bixbyite indium oxide, pair made of an In monovacancy and a F interstitial by HSE (remark: v_In–F_i(-2) can rearrange into a lower defect; the host may rearrange around v_In–F_i(-2); v_In–F_i can rearrange into a lower defect; F_i can rearrange into a lower defect) => binding energy of the complex (n-type limit, E_F = E_c, positive means attraction) -0.62 eV
wurtzite BeO [P63mc], vacancy of O next to a vacancy of O by HSE => binding energy of the complex (E_F = E_v + E_g/2, positive means attraction) 0.16 eV, binding energy of the complex (neutral defects, positive means attraction) 0.16 eV
beta-gallium oxide [#12], pair made of substitutional Hf on the Ga site and substitutional S on the O site by PBE0 (remark: Hf_Ga–S_O(+5) may not be converged; the host may rearrange around Hf_Ga–S_O(+5); S_O(+4) may not be converged; the host may rearrange around S_O(+4)) => binding energy of the complex (Hf_Ga• + S_O•••• -> (Hf_Ga-S_O)•••••, positive means attraction) -1.64 eV
wurtzite ZnO [P63mc], N on O's site next to Na on Zn's site by PBE0 (remark: a level of Na_Zn may be missing) => binding energy of the complex (N_O× + Na_Zn′ -> (N_O-Na_Zn)′, positive means attraction) 0.37 eV
cubic BAs [F-43m], As on B's site next to Si on B's site by HSE => binding energy of the complex (As_B•• + Si_B• -> (As_B-Si_B)•••, positive means attraction) -0.90 eV, binding energy of the complex (As_B• + Si_B• -> (As_B-Si_B)••, positive means attraction) -0.49 eV, binding energy of the complex (As_B× + Si_B• -> (As_B-Si_B)•, positive means attraction) -0.04 eV, binding energy of the complex (As_B× + Si_B• + e⁻ -> (As_B-Si_B)×, positive means attraction) 0.36 eV, binding energy of the complex (As_B× + Si_B• + 2 e⁻ -> (As_B-Si_B)′, positive means attraction) 0.60 eV
InGaZnO4 [P2/m], vacancy of In next to a vacancy of O, an ordered alloy by HSE => binding energy of the complex (E_F = E_v + E_g/2, positive means attraction) 2.62 eV, binding energy of the complex (n-type limit, E_F = E_c, positive means attraction) 1.71 eV
HZO (HfZrO₄) [#7], pair made of substitutional La on the Zr site and substitutional Y on the Zr site, an ordered alloy by HSE => binding energy of the complex (La_Zr× + Y_Zr× -> (La_Zr-Y_Zr)×, positive means attraction) 0.66 eV, binding energy of the complex (La_Zr′ + Y_Zr′ -> (La_Zr-Y_Zr)′′, positive means attraction) -0.15 eV
low quartz (silica), pair made of substitutional C on the Si site and substitutional Zr on the Si site by HSE => binding energy of the complex (p-type limit, E_F = E_v, positive means attraction) 1.02 eV, binding energy of the complex (E_F = E_v + E_g/2, positive means attraction) 0.66 eV, binding energy of the complex (neutral defects, positive means attraction) 0.66 eV
monoclinic zirconia, pair made of substitutional Ge on the Zr site and substitutional Sr on the Zr site by HSE (remark: the host may rearrange around Ge_Zr–Sr_Zr(0); the host may rearrange around Sr_Zr(0)) => binding energy of the complex (neutral defects, positive means attraction) 1.21 eV
monoclinic HfO2 [P21/c], Si on Hf's site next to Sr on Hf's site by HSE => binding energy of the complex (E_F = E_v + E_g/2, positive means attraction) 0.98 eV
4H-silicon carbide [#186], pair made of substitutional S on the C site and substitutional vanadium on the Si site by HSE => binding energy of the complex (S_C•• + V_Si• -> (S_C-V_Si)•••, positive means attraction) 0.02 eV, binding energy of the complex (S_C•• + V_Si× -> (S_C-V_Si)••, positive means attraction) 0.89 eV, binding energy of the complex (S_C•• + V_Si′ -> (S_C-V_Si)•, positive means attraction) 1.90 eV, binding energy of the complex (S_C• + V_Si′ -> (S_C-V_Si)×, positive means attraction) 1.68 eV
cubic Sc2O3 [Ia-3], F on O's site next to a vacancy of O by HSE => binding energy of the complex (Fermi level at the host's own trapped hole's level, positive means attraction) -0.43 eV, binding energy of the complex (E_F = E_v + E_g/2, positive means attraction) -0.43 eV, binding energy of the complex (n-type limit, E_F = E_c, positive means attraction) 0.00 eV, binding energy of the complex (neutral defects, positive means attraction) 0.23 eV